Simulation summary

Calculations on the recoil ejection of SiCl3 from the surface of Cl-substituted α-quartz SiO2(0001) (9.7 geminal silanols nm⁻² before, 9.7 nm⁻² OH → Cl) (kick along the outward normal to the group SiCl3 as a whole, which has 1 Si-O bond to the surface and whose Si lies 1.94 Å below the highest atom, 1.44 nm² cell at 0 K, one trajectory after a recoil of 15.58 eV) with r²SCAN molecular dynamics yield an increase in potential energy at t = 12.5 fs of 1.27 eV, an increase in potential energy at t = 24.04 fs of 2.81 eV, an increase in potential energy at t = 36.37 fs of 4.91 eV, an increase in potential energy at t = 52.99 fs of 6.55 eV, an increase in potential energy at t = 72.79 fs of 8.28 eV and an increase in potential energy at t = 111.79 fs of 10.66 eV.
With r²SCAN molecular dynamics, we obtain for the recoil ejection of H2O from the surface of fluorinated monoclinic HfO2(001), with 7.6 bridging F per nm², then modified (added HF: 5.7 per nm²) (kick along the outward normal to the group H2O as a whole, which has 1 O-Hf bond to the surface and whose O lies 0.31 Å below the highest atom, 1.06 nm² cell at 0 K, one trajectory after a recoil of 1.552 eV) (remark: may be off, as the trajectory didn't conserve energy well) an increase in potential energy at t = 13.3 fs of 0.40 eV, an increase in potential energy at t = 29.8 fs of 0.78 eV, an increase in potential energy at t = 50.8 fs of 0.93 eV, an increase in potential energy at t = 73.3 fs of 0.97 eV, an increase in potential energy at t = 100.3 fs of 1.03 eV and an increase in potential energy at t = 130.3 fs of 1.17 eV.
Calculations on one impact of a neutral 25 eV Xe atom on bare Si(100), with buckled dimers (p(2×2)) (incident along the normal, on a line that passes 1.79 Å from Si at the top and 0.84 Å from Si 1.4 Å below the top, slab at 0 K, depths below the host's highest atom, negative above it) with r²SCAN molecular dynamics (remark: one trajectory, not a mean) yield an increase in potential energy at t = 64.5 fs of 6.41 eV, an increase in potential energy at t = 70.3 fs of 6.89 eV, an increase in potential energy at t = 223.3 fs of 18.29 eV, an increase in potential energy at t = 433.3 fs of 13.56 eV, an increase in potential energy at t = 601.3 fs of 10.67 eV and an increase in potential energy at t = 787.3 fs of 7.85 eV.
Calculations on one impact of a neutral 5 eV H atom on bare TiN(100) (incident along the normal, aimed at a point 0.1 Å from the highest Ti atom, on a line that passes 0.10 Å from Ti 0.2 Å below the top and 0.10 Å from N 2.2 Å below the top, slab at 0 K, depths below the host's highest atom, negative above it) with r²SCAN molecular dynamics (remark: one trajectory, not a mean; leaves out the loss to the electrons, which may be larger) yield an increase in potential energy at t = 0.3 fs of -0.69 eV, an increase in potential energy at t = 2.1 fs of -1.42 eV, an increase in potential energy at t = 3.9 fs of -1.51 eV, an increase in potential energy at t = 6.1 fs of 4.88 eV, an increase in potential energy at t = 7.1 fs of 2.39 eV and an increase in potential energy at t = 9.2 fs of -1.74 eV.
With r²SCAN molecular dynamics, we obtain for the recoil ejection of Ge from the surface of Ge(111), with one H on each top Ge atom (kick along the outward normal to the Ge atom, which has 4 Ge-Ge bonds to the surface and lies 2.34 Å below the highest atom, 1.25 nm² cell at 0 K, one trajectory after a recoil of 11.12 eV) an increase in potential energy at t = 80.44 fs of 6.45 eV, an increase in potential energy at t = 98.04 fs of 7.54 eV, an increase in potential energy at t = 117.84 fs of 8.33 eV, an increase in potential energy at t = 144.24 fs of 9.09 eV and an increase in potential energy at t = 177.24 fs of 9.65 eV.
Calculations on one impact of a neutral 25 eV Cl atom on bare Ru(0001) (incident along the normal, on a line that passes 0.77 Å from Ru at the top and 1.30 Å from Ru 2.0 Å below the top, slab at 0 K, depths below the host's highest atom, negative above it) with r²SCAN molecular dynamics (remark: one trajectory, not a mean) yield an increase in potential energy at t = 32.3 fs of 5.45 eV, an increase in potential energy at t = 40.8 fs of 5.00 eV, an increase in potential energy at t = 48.3 fs of 3.61 eV, an increase in potential energy at t = 55.7 fs of 3.57 eV, an increase in potential energy at t = 63.2 fs of 5.36 eV and an increase in potential energy at t = 70.9 fs of 7.25 eV.
With r²SCAN molecular dynamics, we obtain for the recoil ejection of ZnCl from the surface of initially bare amorphous InGaZnO4, then modified (added HCl: 7.7 per nm²) (kick along the outward normal to the group ZnCl as a whole with ligands that it shared with its neighbours, which has 1 Zn-O, 2 Zn-Cl and 1 Cl-Zn bonds to the surface and whose Zn lies 0.91 Å below the highest atom, 1.16 nm² cell at 0 K, one trajectory after a recoil of 5.208 eV) (remark: may be off, as the trajectory didn't conserve energy well; a learned potential made the glass) an increase in potential energy at t = 17.8 fs of 0.85 eV, an increase in potential energy at t = 35.8 fs of 1.80 eV, an increase in potential energy at t = 59.8 fs of 2.75 eV, an increase in potential energy at t = 89.8 fs of 3.07 eV, an increase in potential energy at t = 130.3 fs of 3.35 eV and an increase in potential energy at t = 173.8 fs of 3.35 eV.